Simulation summary

## Ga2AlPAs2 (I-4m2), (100) surface, 4.0 Å film
PET-OMAD-S (machine-learned potential) results
surface energy: 0.64 J/m²